DFT results

When V4SiSb2 [I4/mcm] (no spin) is calculated with r2SCAN meta-GGA, the theoretical VBM–CBM gap is 0.00 eV.
When Zr5Os4Cu [P4/nmm] is calculated with HSE06 hybrid DFT, the theoretical VBM–CBM gap is 0.00 eV.
We ran HSE06 hybrid DFT on Pb4Ba3Te7 [No. 146] and found that its theoretical VBM–CBM gap is 2.30 eV.
When MgH2P2O5 [No. 80] is calculated with DFT (PBE), the theoretical VBM–CBM gap is 6.27 eV.
We ran HSE06 hybrid DFT on IrSeBr [No. 148] and found that its theoretical VBM–CBM gap is 1.89 eV.
When ordered Na0.5Li0.5BeN [No. 41] is calculated with r2SCAN meta-GGA, the theoretical VBM–CBM gap is 1.50 eV.
We ran HSE06 hybrid DFT on CuAgF4 [No. 14] and found that its theoretical VBM–CBM gap is 2.60 eV.
We ran HSE06 hybrid DFT on NaYBe4N4 [I4/mcm] and found that its theoretical VBM–CBM gap is 3.41 eV.
We ran HSE06 hybrid DFT on Tl(PF6)Ar2 [Fm-3m] and found that its theoretical VBM–CBM gap is 7.86 eV.
When Al3FeO6 [No. 33] is calculated with r2SCAN+U, the theoretical VBM–CBM gap is 3.12 eV.
We ran HSE06 hybrid DFT on CuAg3F6 [No. 87] and found that its theoretical VBM–CBM gap is 1.84 eV.
We ran r2SCAN+U on iron titanium trioxide [No. 1] and found that its theoretical VBM–CBM gap is 1.06 eV.
When vacancy-ordered double perovskite cesium hexaiodohafnate is calculated with HSE06 hybrid DFT, the theoretical VBM–CBM gap is 3.01 eV.
When W2ZnO6 [No. 136] is calculated with HSE06 hybrid DFT, the theoretical VBM–CBM gap is 1.89 eV.
When Co3CrTa2Sb3 [No. 44] is calculated with DFT (PBE), the theoretical VBM–CBM gap is 0.00 eV.
We ran HSE06 hybrid DFT on Ba3Cd2O4Br2 [I4/mmm] and found that its theoretical VBM–CBM gap is 1.11 eV.
We ran HSE06 hybrid DFT on barium perchlorate [No. 12] and found that its theoretical VBM–CBM gap is 7.43 eV.
We ran GW (G₀W₀@r2SCAN) on AgReO4 [I41/a] (start: r²SCAN) and found that its theoretical VBM–CBM gap is 4.10 eV.
When TiBe2O4 [No. 148] is calculated with HSE06 hybrid DFT, the theoretical VBM–CBM gap is 5.66 eV.
When Sb3O4F [No. 13] is calculated with r2SCAN+rVV10, the theoretical VBM–CBM gap is 2.89 eV.
As measured, Cu3LuS3 (trigonal, P-3) has a band gap of 1.5 eV (thermal gap from conductivity). We ran HSE06 hybrid DFT on Cu3LuS3 [No. 148] and found that its theoretical VBM–CBM gap is 2.46 eV.
We ran r2SCAN meta-GGA on Co4MgP2 [No. 136] and found that its theoretical VBM–CBM gap is 0.00 eV.
When ZnAu2Cs2As2 [No. 12] (start: HSE06) is calculated with GW (G₀W₀@HSE06), the theoretical VBM–CBM gap is 2.91 eV.
When Cs2AuSn2 [I-4] is calculated with r2SCAN meta-GGA, the theoretical VBM–CBM gap is 1.27 eV.